First-principles data

We ran PET-MAD-S 1.6 (machine-learned potential) on GaAl3As2Sb2 [Pm, #6] and found that its formation energy per atom is -0.38 eV/atom.